Q: What does HSE06 hybrid DFT give for a silicon vacancy with 2 added hydrogen atoms near the interface of HfO2 on silicon(001) (d = 3.1 Å into Si, interface 1: upper Si(001)/HfO2) (remark: one site in one model; includes a wider rearrangement of the stack; its rebonding leaves an atom further out short of a bond; not checked against measurements)?
A: The binding energy (positive if bound) relative to 2 separate atoms of interstitial H 7.9 Å into the Si (Fermi level at mid-gap of Si) is 3.70 eV.